crystal	space group	case	theory	remark	result
NiIrAs	P4/nmm	Cu atom occupying a Ni lattice site, 12.5% Cu	DFT (PBEsol)	doubtful: the average over energy may be far from the value at the Fermi level itself, and can even change the other way	density of states within about 0.4 eV of the Fermi energy 0.283 states/eV per atom
SiH	P-3m1	nanosheet, 4 layers	PBEsol+D3	-	ionization energy 5.05 eV
Pt<sub>2</sub>NbSi<sub>3</sub>	Pmc2<sub>1</sub>	As atom occupying a Si lattice site (next to 1 Nb, 5 Pt and 2 Si), 1 in 12	r²SCAN+D3(BJ)-ATM+SOC	doubtful: it includes the strain energy of another functional's geometry	substitution energy 0.59 eV
Pt4Bi3Sb5	R3	-	vdW-DF-cx	-	density of states within about 0.4 eV of the Fermi energy 0.263 states/eV per atom
CoFe	Cmmm	(010) surface, 6.1 Å film	DFT (PBE)	-	net magnetic moment μ 2.26 μ_B/atom
HgCdTe<sub>2</sub>	P3m1	(11-20) slab, 9.2 Å film	HSE06+D3(BJ)	-	calculated energy band gap 1.89 eV
Ge-I	-	(001) slab, 13.0 Å film, hydrogen-capped	HSE03	-	calculated energy band gap 1.23 eV
GaInSSe	R3m	nanosheet, 2 layers	PBE+D3(BJ)	-	average nearest-neighbor distance ⟨d<sub>NN</sub>⟩ 2.513 angstrom; z<sub>max</sub> − z<sub>min</sub> of the atomic positions 13.12 angstrom; mean layer spacing 8.073 angstrom
SnGe	P63mc	(11-20) surface, 8.6 Å film, hydrogen-capped	PW91	-	electron affinity (EA) 3.95 eV
GaInAlSb<sub>3</sub>	P1	-	WC	doubtful: it includes the strain energy of another functional's geometry	energy of mixing ΔE<sub>mix</sub> (reference states: In<sub>2</sub>GaSb<sub>3</sub> and Al<sub>2</sub>GaSb<sub>3</sub>, both in space group Cc) 1.807 meV atom⁻¹
Ga<sub>3</sub>PdLa	I-4m2	(100) slab, 8.5 Å film	DFT-LDA	-	workfunction 3.93 eV
AlN	-	slab cut parallel to the (001) plane, about 10 Å thick	PBE0@PBE	-	calculated energy band gap 5.11 eV